(111) silicon face of cubic SiC strained by −1% with two-thirds of its sites occupied by hydrogen and the rest by chlorine / LDA / E_graft -0.294 eV per site
elpasolite Cs₂NaHoCl₆ / r2SCAN+rVV10 / energy of the self-trapped hole level above the valence band maximum 2.89 eV / self-trapping energy for holes 0.95 eV
BaLaS₂ (barium lanthanum sulfide) in R3̄m, (101̄4) slab / PBE / E_surf 0.4 J m⁻²
RaPaN₂ (radium protactinium nitride) in R3̄m / r²SCAN / heat of formation -1.4 eV/atom